Computed values

compound  space group  case  method  intrinsic (phonon-limited) resistivity ρe-ph at room temperature (r²SCAN plus SOC correction, if any) [uOhm cm]  r2SCAN electron mean free path at room temperature, including any spin-orbit correction [nm]
NiRuAl2  P4/mmm  spin-orbit: if heavy  phonons alone in r2SCAN, at 300 K  4.05  46.6
Al2N2Ti3V  P3m1  spin-orbit: if heavy  phonons alone in r2SCAN, at 300 K  31.77  5.5
Ga2InNi3  P6/mmm  spin-orbit: if heavy  phonons alone in r2SCAN, at 300 K  8.82  12.9
Sc2RhIn  P4/mmm  spin-orbit: if heavy  phonons alone in r2SCAN, at 300 K  37.01  5.1